First-principles data

crystal & case & functional & remark & initial-state indium 1s core-electron binding energy minus its mean value in the film without defects [eV] & initial-state In 1s core-level binding energy shift relative to the same atom in the defect-free structure [eV] \\
\hline
a-InGaZnO$_4$ (cooling rate 270 K/ps) & In atom (bonded to 5 O; 2.68 Å from the defect) at interstitial H (charge +1; as a hydroxyl; nearest metals Ga at 2.6 Å, Zn at 2.7 Å, In at 2.7 Å, In at 3.0 Å and In at 3.0 Å) & r2SCAN & not checked against measurements; a learned potential made the glass; includes a lasting rearrangement of the glass; without the cell's charged background, about 0.2 eV higher per unit of positive charge; with the core hole its sign may differ & 0.13 & 0.09 \\